With DFT-LDA, we obtain for AlCa3 (space group Pm-3m, No. 221) a lowest optical phonon at the zone centre (negative if imaginary) of 112.3 cm⁻¹.